Calculated properties

GGA-PBEsol predicts that TiCoB in P-62m, #189 has a density ρ of 6.53 g/cm³ and a total DOS at the Fermi energy of 0.33 per eV per atom. r2SCAN meta-GGA predicts that CaCd(SeO₃)₂ in R-3, #148 has a magnetization M of 0.00 μB per atom.